Calculated properties

Within LDA, a bilayer of GaSe-type Ga2SSe (S-Ga-Ga-Se from the bottom) on PtSe2 sliding from AbC AbbA to AbC BccB stacking (registry given bottom first, anions in caps, strained to a shared lattice constant a) (remark: not checked against measurements; the LDA lacks long-range dispersion) is found to have an interlayer binding energy (in AbC AbbA stacking) of 10.71 meV/Å².
an AbbA-BccB-AbbA-BccB-AbbA-stacked 5-layer InSe (stacking listed bottom to top, anions in uppercase) was studied in rev-vdW-DF2 (remark: not checked against measurements; sensitive to the choice of valence shells), where its interlayer binding energy (per interface) equals 15.87 meV/Å².
Within LDA, a bilayer of PtSSe (S-Pt-Se from the bottom) on PtS2 sliding from AbC AcB to AbC BaC stacking (sites lettered from the bottom, anions in capitals, strained to a common lattice) (remark: not checked against measurements; the LDA lacks long-range dispersion) is found to have an interlayer binding energy (in AbC AcB stacking) of 15.78 meV/Å².
a stack of 5 MoSe2 monolayers arranged AbA, BcB, CaC, AbA, BcB from bottom to top (stacking listed bottom to top, anions in uppercase) was studied in rev-vdW-DF2 (remark: not checked against measurements; sensitive to the choice of valence shells), where its interlayer binding energy (per interface) equals 22.61 meV/Å².
the antiparallel PtS2 (top)/HfS2 (bottom) bilayer during a lateral shift from AbC AcB to AbC BaC stacking (registry given bottom first, anions in caps, strained to a shared lattice constant a) was studied in rev-vdW-DF2 (remark: not checked against measurements; this method probably binds layers somewhat too strongly), where its interlayer binding energy (in AbC AcB stacking) equals 19.10 meV/Å², its sliding barrier (out of AbC AcB stacking) equals 20.48 meV per unit cell, its sliding barrier per area (out of AbC AcB stacking) equals 1.845 meV/Å² and its sliding barrier (out of AbC BaC stacking) equals 10.30 meV per unit cell.
a bilayer of WSiGeN4 (N-Si-N-W-N-Ge-N from the bottom) on MoSi2N4 sliding from AbBcBbA BaAcAaB to AbBcBbA CbBaBbC stacking (registry given bottom first, anions in caps, strained to a shared lattice constant a) was studied in r²SCAN+rVV10 (remark: not checked against measurements), where its interlayer binding energy (in AbBcBbA BaAcAaB stacking) equals 29.81 meV/Å², its sliding barrier (out of AbBcBbA BaAcAaB stacking) equals 44.97 meV per unit cell, its sliding barrier per area (out of AbBcBbA BaAcAaB stacking) equals 6.102 meV/Å², its sliding barrier (out of AbBcBbA CbBaBbC stacking) equals 0.60 meV per unit cell and its peak interlayer shear stress (out of AbBcBbA BaAcAaB stacking) equals 1275 MPa.
Within rev-vdW-DF2, a bilayer of WSiGeN4 (N-Si-N-W-N-Ge-N from the bottom) sliding from AbBcBbA BaAcAaB to AbBcBbA CbBaBbC stacking (sites lettered from the bottom, anions in capitals) (remark: not checked against measurements; this method probably binds layers somewhat too strongly) is found to have an interlayer binding energy (in AbBcBbA BaAcAaB stacking) of 25.03 meV/Å², a sliding barrier (out of AbBcBbA BaAcAaB stacking) of 40.72 meV per unit cell, a sliding barrier per area (out of AbBcBbA BaAcAaB stacking) of 5.371 meV/Å² and a sliding barrier (out of AbBcBbA CbBaBbC stacking) of 0.80 meV per unit cell.
an antiparallel bilayer of CdBr2 sliding from AbC AcB to AbC BaC stacking (sites lettered from the bottom, anions in capitals) was studied in optB86b-vdW (remark: not checked against measurements; sensitive to the choice of valence shells), where its interlayer binding energy equals 15.68 meV/Å², its sliding barrier equals 14.13 meV per unit cell, its sliding barrier per area equals 1.037 meV/Å² and its peak interlayer shear stress equals 227 MPa.
a bilayer of GaSe-type GaInS2 (S-Ga-In-S from the bottom) on PtSe2 sliding from AbC AbbA to AbC BccB stacking (registry given bottom first, anions in caps, strained to a shared lattice constant a) was studied in LDA (remark: not checked against measurements; the LDA lacks long-range dispersion), where its interlayer binding energy (in AbC AbbA stacking) equals 11.58 meV/Å².
a bilayer of PtSSe (Se-Pt-S from the bottom) on H-MoTe2 sliding from AbA BaC to AbA CbA stacking (registry given bottom first, anions in caps, strained to a shared lattice constant a) was studied in optB86b-vdW (remark: not checked against measurements; sensitive to the choice of valence shells), where its interlayer binding energy (in AbA BaC stacking) equals 23.47 meV/Å², its sliding barrier (out of AbA BaC stacking) equals 29.35 meV per unit cell, its sliding barrier per area (out of AbA BaC stacking) equals 2.661 meV/Å², its sliding barrier (out of AbA CbA stacking) equals 8.24 meV per unit cell and its peak interlayer shear stress (out of AbA BaC stacking) equals 534 MPa.
Within r²SCAN+rVV10, a bilayer of GaSe-type Ga2SeTe (Se-Ga-Ga-Te from the bottom) on SnSe2 sliding from AbC AbbA to AbC BccB stacking (registry given bottom first, anions in caps, strained to a shared lattice constant a) (remark: not checked against measurements) is found to have an interlayer binding energy (in AbC AbbA stacking) of 15.46 meV/Å², a sliding barrier (out of AbC AbbA stacking) of 19.59 meV per unit cell, a sliding barrier per area (out of AbC AbbA stacking) of 1.514 meV/Å² and a sliding barrier (out of AbC BccB stacking) of 15.39 meV per unit cell.
a parallel bilayer of H-WTe2 sliding from AbA BcB to AbA CaC stacking (sites lettered from the bottom, anions in capitals) was studied in rev-vdW-DF2 (remark: not checked against measurements; sensitive to the choice of valence shells), where its interlayer binding energy equals 22.43 meV/Å², its sliding barrier equals 21.51 meV per unit cell, its sliding barrier per area equals 1.992 meV/Å² and its peak interlayer shear stress equals 496 MPa.
a bilayer of BiTeI (I-Bi-Te from the bottom) on BiTeI (Te-Bi-I from the bottom) sliding from AbC AbC to AbC BcA stacking (stacking listed bottom to top, anions in uppercase) was studied in rev-vdW-DF2 (remark: not checked against measurements; sensitive to the choice of valence shells), where its interlayer binding energy (in AbC AbC stacking) equals 13.72 meV/Å², its sliding barrier (out of AbC AbC stacking) equals 19.66 meV per unit cell, its sliding barrier per area (out of AbC AbC stacking) equals 1.197 meV/Å², its sliding barrier (out of AbC BcA stacking) equals 15.86 meV per unit cell and its peak interlayer shear stress (out of AbC AbC stacking) equals 235 MPa.
a bilayer of GaSe-type GaInS2 (S-In-Ga-S from the bottom) on GaSe-type GaInS2 (S-Ga-In-S from the bottom) sliding from AbbA BaaB to AbbA CbbC stacking (stacking listed bottom to top, anions in uppercase) was studied in LDA (remark: not checked against measurements; the LDA lacks long-range dispersion), where its interlayer binding energy (in AbbA BaaB stacking) equals 9.07 meV/Å².